First-principles data

## I4/mcm Hf2Ge(101) on P-3m1 MgAl2C2(10-11)
r2SCAN+rVV10 results
shortest nearest-neighbor distance across the interface: 2.30 Å
interface dipole Δ: 0.668 eV

## CoSi2 (110) grown on Ca3AsN (100)
r2SCAN+rVV10 results
shortest nearest-neighbor distance across the interface: 1.72 Å
interface dipole Δ: 3.16 eV

## SrNb4O6 (001) grown on CaIn2P2 (10-10)
r2SCAN+rVV10 results
shortest nearest-neighbor distance across the interface: 2.19 Å
interface dipole Δ: -1.47 eV

## Ti3Ge (100) grown on trigonal SiO2 (10-10)
r2SCAN+rVV10 results
shortest nearest-neighbor distance across the interface: 2.04 Å

## NbP (001) grown on CaGa2As2 (11-20)
r2SCAN+rVV10 results
shortest nearest-neighbor distance across the interface: 2.48 Å
interface dipole Δ: 0.457 eV

## Ag (100) grown on SnO (001)
r2SCAN+rVV10 results
shortest nearest-neighbor distance across the interface: 2.72 Å
interface dipole Δ: 0.387 eV

## Pnma NiGe(101) on I4/mmm La2O2Te(101)
r2SCAN+rVV10 results
shortest nearest-neighbor distance across the interface: 1.91 Å
interface dipole Δ: 2.57 eV

## WC (10-10) grown on ScTaO4 (110), lattice match 2
r2SCAN+rVV10 results
shortest nearest-neighbor distance across the interface: 1.36 Å
interface dipole Δ: 0.515 eV

## R-3m RbPrSe2(0001) on Fd-3m Si(111), fit 2
r2SCAN+rVV10 results
shortest nearest-neighbor distance across the interface: 3.43 Å

## Mo5Si3 (101) grown on LaPt2 (111)
r2SCAN+rVV10 results
shortest nearest-neighbor distance across the interface: 2.43 Å

## R-3c AlF3(11-20) on P3221 SiO2(10-11), fit 4
r2SCAN+rVV10 results
shortest nearest-neighbor distance across the interface: 1.58 Å

## Ti (10-11) grown on FePt (101)
r2SCAN+rVV10 results
shortest nearest-neighbor distance across the interface: 2.34 Å

## LaZn (110) grown on cubic C (110)
r2SCAN+rVV10 results
shortest nearest-neighbor distance across the interface: 2.11 Å

## Fm-3m Au(100) on P4/nmm NaMgAs(001)
r2SCAN+rVV10 results
shortest nearest-neighbor distance across the interface: 2.52 Å
interface dipole Δ: 3.16 eV

## Ir2P (110) grown on La2Hf2O7 (110)
r2SCAN+rVV10 results
shortest nearest-neighbor distance across the interface: 2.08 Å
interface dipole Δ: 1.86 eV

## NiS (10-11) grown on Ba4As2O (101)
r2SCAN+rVV10 results
shortest nearest-neighbor distance across the interface: 2.30 Å
interface dipole Δ: 3.34 eV